With r2SCAN+rVV10, we obtain for a reconstructed hydroxylated tetragonal SrTiO₃(001), SrO-terminated, with OH bridging two Sr and lattice OH, after adsorbing 1.7 HF per nm² (surface unit cell of 1.21 nm²) a change in the vacuum level from the unmodified surface, with potentials aligned deep in the slab of 0.74 eV. With HSE06 at r2SCAN's lattice, we obtain for La on Hf's site next to interstitial H in HfO2 [Pca21] (charge -2, C1 symmetry, local vibrational mode: the 3rd highest of 3) a harmonic frequency of 1164 cm^-1. With r²SCAN, we obtain for interstitial N₂ in an amorphous In–Ga–Zn oxide with atomic ratio In:Ga:Zn = 1:2:1 (remark: a learned potential made the glass; not checked against measurements; a lower hop is often missed; one hop doesn't show how mobile it is) a σ(min. single-hop Ea) over void-adjacent sites (N₂ migration, q = 0) of 0.85 eV. With r2SCAN with HSE06 band edges, we obtain for indium on the tantalum site in LiNbO3-type lithium tantalate a zero-phonon line (ZPL) for electron capture at q = +2 of 3.86 eV, a reorganisation energy λ for electron capture by a centre of charge +2 of 3.16 eV, a mean phonon energy of the q → q − 1 electron-capture transition with q = +2 of 47 meV, a Huang–Rhys factor (lower bound) for electron capture in the +2 charge state of 66.8 and a classical energy barrier to non-radiative electron capture by the defect in charge state +2 of 0.04 eV. Calculations on gaseous iPrOH (name: isopropanol) with binary-encounter-Bethe (BEB) theory on G0W0 levels//ωB97X-D3(BJ) (remark: not checked against measurements) yield an ionization rate constant Kiz for Maxwellian electrons at Te = 2 eV of 1.3e-16 m³/s, an ionization rate constant Kiz for Maxwellian electrons at Te = 3 eV of 1.4e-15 m³/s, an ionization rate constant Kiz for Maxwellian electrons at Te = 5 eV of 1.1e-14 m³/s and an ionization rate constant Kiz for Maxwellian electrons at Te = 10 eV of 6.5e-14 m³/s. Calculations on a Si atom (bonded to 1 H at 1.48 Å, 2 Si at 2.35 Å and 1 Ge at 2.39 Å; bonded to the added H; 1.6 Å into the Si0.75Ge0.25 from the Si0.75Ge0.25/SiO2 interface at the channel's upper face) at a Si vacancy with added 2 H (charge -1; spin moment 1 μB; 2.5 Å into the Si0.75Ge0.25 from the Si0.75Ge0.25/SiO2 interface at the channel's upper face) in a stack of HfO₂/SiO₂ gate stack on Si₀.₇₅Ge₀.₂₅(001) biaxially strained to Si with PBEsol ΔSCF on HSE06 geometries (remark: atoms' shifts narrowly missed their lab check; one small model of the interface; the alloy is an ordered stand-in; the mean of any spin-split line; the frozen core made Si's shifts 12% too large in test molecules) yield an EB(Si 2p) − ⟨EB⟩(Si 2p inside defect-free Si₀.₇₅Ge₀.₂₅) of -0.41 eV. With rev-vdW-DF2, we obtain for AlCpI2 adsorbed on Al-terminated NiAl(100) (remark: this method missed its lab check on binding energies; an adsorbate's ring lies on the surface, and has nearly left its metal) a harmonic ΔG_ads at 200 °C, 10 Pa of -2.01 eV, a harmonic ΔG_ads at 300 °C, 10 Pa of -1.69 eV and a harmonic ΔG_ads at 400 °C, 10 Pa of -1.38 eV. With harmonic transition-state theory on RPBE//rev-vdW-DF2, we obtain for the reaction MoCp2Cl2* → Mo(cyclo[CCHCHCHCH])CpCl2* + H* on Mo(110) precovered with 9.1 CO per nm² (1.75 nm² surface supercell) (remark: an adsorbed state may be short-lived; may be too fast, as any rise to the separated fragments isn't counted; the reactant is unbound in this method, so this means little) a decadic logarithm of the forward rate coefficient in s⁻¹ at 200 °C of -4.2, a decadic logarithm of the forward rate coefficient in s⁻¹ at 300 °C of -1.3 and a decadic logarithm of the forward rate coefficient in s⁻¹ at 400 °C of 0.7. Calculations on an In atom (bonded to 5 O; to 6 O without the defect; 2.41 Å from the defect) at an O vacancy holding one H (charge -1; as H on metal; the missing O was bonded to 1 In, 2 Ga and 1 Zn; nearest metals Ga at 1.5 Å, Zn at 1.7 Å, In at 2.4 Å, Ga at 2.5 Å and Ga at 2.9 Å) in amorphous InGaZnO4 with LAK on r2SCAN geometries (remark: such values missed their lab check, which had only other elements; a learned potential made the glass; it may ionize in a larger cell; metals trap two of the electrons, and in HSE06 such forms are almost never as stable as charge +1) yield a ¹¹⁵In quadrupolar coupling constant C_Q of 261 MHz. With r²SCAN, we obtain for oxygen on the nitrogen site adjacent to scandium on the aluminum site in aluminum nitride (charge state +1) an average net Bader charge of 3 aluminum atoms at a distance of 2.4 Å from the defect centre of 2.41 e, an average net Bader charge of 3 nitrogen atoms at a distance of 2.6 Å from the defect centre of -2.24 e, an atoms-in-molecules (AIM) charge of one nitrogen atom 2.8 Å from the defect's center of -2.40 e, an average net Bader charge of 4 nitrogen atoms at a distance of 3.2 Å from the defect centre of -2.40 e, an atoms-in-molecules (AIM) charge of one aluminum atom 3.3 Å from the defect's center of 2.40 e and an average net Bader charge of 2 nitrogen atoms at a distance of 3.5 Å from the defect centre of -2.40 e. Calculations on the transition state for diffusion of N into the stepped Ru(10-15) surface (the most weakly bound atom of an adsorbed layer of 4.9 N atoms/nm² (5 per cell), with the others left on the surface, between its most stable site up to 2.15 Å deep and that 2.15 to 4.3 Å deep) with rev-vdW-DF2 yield a lower of the two N vibrational frequencies perpendicular to the path (host atoms fixed) of 679 cm^-1 and a N local vibrational mode (LVM) frequency, higher of two normal to the migration path, host frozen of 805 cm^-1. Calculations on the reaction Zn-O + CH3OH → Zn-OCH3 + H-O of one molecule with one Zn-O bond in Zn₂SiO₄ glass (one bond, 2.05 Å, low-TS and low-product site, attacked Zn: 4 O, leaving O: 1 Si, 2 Zn, at 121° and 122° to the bond) with PBE0-D3(BJ) on r2SCAN+rVV10 geometries (remark: a learned potential made the glass) yield a calculated zone-centre energy gap of the cell prior to the molecule's arrival of 4.85 eV, a calculated cell bandgap at the Γ point with the molecule adjacent, prior to reaction of 4.92 eV, a calculated Eg (Γ point, TS) of 4.96 eV and a calculated cell bandgap at the Γ point after the reaction of 4.96 eV. With DD-PBE0 on HSE06 geometries, we obtain for substitutional gold adjacent to a lithium interstitial defect in silicon (charge +1, spin 3/2, about C3v symmetry, nucleus: Si with 3 Si at 2.34 Å and 1 Au at 2.42 Å, 2.42 Å from the atom with the most spin) (remark: the ground state is unsure) a Voronoi spin population of the atom of 0.241 electrons. Calculations on an ordered monolayer of the phosphonic acid C11H26NO3P (R-PO(OH)2 → RPO3H* + ½ H2, R = 11-aminoundecyl) on unmodified iridium (111) (surface density 3.93 molecules per nm², 1 in each cell) with BEEF-vdW on rev-vdW-DF2 geometries (remark: not checked against measurements; a thicker slab probably binds a little more strongly) yield an energy change per molecule on reaction of the gas with the uncoated surface (negative if energy is released) of -1.55 eV. Calculations on a Zn atom (bonded to 4 O; 3.66 Å from the defect) at an O vacancy holding one H (charge -1; as H on metal; the missing O was bonded to 2 In and 2 Zn; nearest metals In at 2.2 Å, In at 2.3 Å, Zn at 2.4 Å, Ga at 2.9 Å and Zn at 3.0 Å) in amorphous In-Ga-Zn oxide (In:Ga:Zn = 2:1:3) with HSE06 on r2SCAN geometries (remark: such values missed their lab check; a learned potential made the glass; it may ionize in a larger cell; metals trap two of the electrons, and in HSE06 such forms are almost never as stable as charge +1) yield a QCC C_Q for Zn-67 of -27.0 MHz. With HSE06-D3(BJ)//r2SCAN+rVV10, we obtain for the reaction O-GeCl3* + NH3 → O-GeCl2(NH2)* + HCl (co-reactant's ligand exchange; following O-H* + GeCl4 → O-GeCl3* + HCl; the grafted Ge is bonded to one O of the surface) on hydroxylated α-cristobalite SiO₂(101) (single silanols, 4.9 OH/nm²) (1.63 nm² surface cell) (remark: not checked against measurements) a pre-reaction adsorption energy (negative = energetically favorable) of -0.83 eV, an energy of reaction ΔEr (reactants and products both separated) of 0.19 eV, an energy of the adsorbed products relative to the separated reactants, prior to desorption of -0.29 eV and a desorption energy of the gaseous byproduct of 0.48 eV.